Task: estimate the PBEsol result for a substitutional Zr impurity at the Ti site in Ti-Pd compound TiPd2 (space group I4/mmm) (1 in 9).
Answer: substitutional energy -0.24 eV

Task: estimate the HSE06 result for a (010) slab of Ba2ThCu2Se5 (barium thorium copper selenide) (space group C2/m) (8.4 Å film).
Answer: mean NN distance 2.621 Å, film thickness t from the outermost nuclear positions 7.479 Å and minimum atomic pair distance r_min 2.354 Å

Task: estimate the PBEsol result for the Zr-V-Ga compound ZrV2Ga4 (space group I4/mmm).
Answer: elastic stiffness coefficient c33 263.3 GPa, elastic stiffness coefficient c44 94.53 GPa, ν (Hill average) 0.227, longitudinal sound velocity vl (polycrystalline) 6.094 km s⁻¹, transverse acoustic velocity vT in polycrystalline form 3.623 km s⁻¹ and ΘD (elastic) 484.4 K

Task: estimate the r2SCAN result for a (010) slab of AuGaS2 (gold gallium sulfide) (space group Cc) (4.2 Å film).
Answer: ionization potential (IP) 5.70 eV

Q: What does PBEsol give for a substitutional Mn impurity at the Pt site in Pt-In compound Pt2In3 (space group P-3m1) (1 in 12)?
A: The substitutional energy is 1.94 eV.

Q: What does r2SCAN+SOC give for the Ba-Ir-Rh-Ga compound Ba2Ir3RhGa10 (space group Cm)?
A: The DOS within ~0.4 eV of EF is 0.421 states/eV per atom.

Q: What does PBEsol give for a (0001) slab of YLuO3 (yttrium lutetium oxide) (space group R-3) (9.9 Å film)?
A: The electron affinity is 1.17 eV.

Q: What does HSE06 give for Li3NbO4 (lithium orthoniobate) (space group Pmn2_1) (remark: doubtful)?
A: The mh* (harmonic average over directions) is 3.124 m_e.

Task: estimate the r2SCAN result for Pt substituting for Co in CoNi3Al4 (space group C2/m) (1 in 4).
Answer: DOS within ~0.4 eV of EF 0.388 states/eV per atom, near-EF spin polarization -10.61 %, M_tot per cell 3.98 Bohr magnetons and largest local magnetic moment (spin contribution) 1.147 Bohr magnetons

Q: What does HSE06 give for the Ta-V-Mo compound TaVMo (space group P4/nmm) (remark: doubtful: it includes the strain energy of another functional's geometry)?
A: The ΔEf is -0.09 eV/atom.

Task: estimate the r2SCAN result for Br5ClK2S (space group I4mm).
Answer: ΔEf -1.03 eV/atom

Task: estimate the HISS result for a substitutional Ni impurity at the Al site in C38-type manganese aluminum germanide (1 in 8).
Answer: DOS within ~0.4 eV of EF 0.250 states/eV per atom, near-EF spin polarization -10.30 %, M_tot per cell 30.42 Bohr magnetons and largest local magnetic moment (spin contribution) 4.024 Bohr magnetons

Task: estimate the r2SCAN result for the (100) surface of Zr2PdZn2 (space group P4/mbm) (10.0 Å film).
Answer: surface energy σ 1.74 J/m2

Q: What does r2SCAN+rVV10 give for a (001) slab of Y-Ni-Sn compound YNi4Sn6 (space group I-42m) (9.3 Å film)?
A: The surface energy σ is 0.80 J/m2.

Task: estimate the PBEsol result for a substitutional N impurity at the C site in C2PSV4 (space group P-6m2) (1 in 8).
Answer: DOS within ~0.4 eV of EF 0.623 states/eV per atom

Task: estimate the HSE06 result for a substitutional In impurity at the Ti site in B2 RuTi (space group Pm-3m) (1 in 16) (remark: doubtful: it includes the strain energy of another functional's geometry).
Answer: substitutional energy 1.26 eV

Task: estimate the r2SCAN result for the (010) surface of BaSrZnP2 (space group Cmc21) (8.3 Å film).
Answer: surface energy σ 0.71 J/m2

Task: estimate the r2SCAN result for the Pd-Cu-Al compound Pd4CuAl3 (space group P4/mmm).
Answer: a 3.025 Å and lattice constant c 12.16 Å

Task: estimate the PBEsol result for a (001) slab of Ca-Co-Ga compound CaCoGa4 (space group Pmma) (20.3 Å film).
Answer: surface energy σ 1.05 J/m2

Task: estimate the r2SCAN+rVV10 result for an isolated sheet of PbO (lead(II) oxide) (space group P6_3mc) (4 layers) (remark: doubtful).
Answer: ionization potential (IP) 4.28 eV

Task: estimate the optPBE-vdW result for Sr2ZnGa4Al3 (space group P-4m2).
Answer: DOS within ~0.4 eV of EF 0.264 states/eV per atom

Task: estimate the r2SCAN result for a neutral Ag-on-Zn antisite in La-Ag-Zn compound LaAg8Zn4 (space group C2/m) (26-atom cell).
Answer: mean outward displacement of first-shell atoms from the defect site 0.045 Å and max. displacement of host atoms 0.068 Å

Q: What does HSE06 give for a neutral Mg-on-Pt antisite in MgPtAs (magnesium platinum arsenide) (space group F-43m) (48-atom cell, from the pure elements) (remark: doubtful: it includes the strain energy of another functional's geometry)?
A: The formation energy E_f is 1.24 eV.

Q: What does HSEsol give for SnGe3SeTe3 (space group Cm)?
A: The theoretical maximum bandgap in the neighbourhood of the Fermi energy is 0.471 eV and the theoretical E_gap (HOMO-LUMO) is 0.471 eV.